Computed values

Formula; System; Method; Remark; Electronic energy of the doublet relative to the sextet [eV]
gaseous OsI2⁺; sextet, cation of: osmium diiodide; B2GP-PLYP-D3(BJ)//ωB97X-D3(BJ); the doublet is spin-contaminated, so the true gap may differ much; 0.60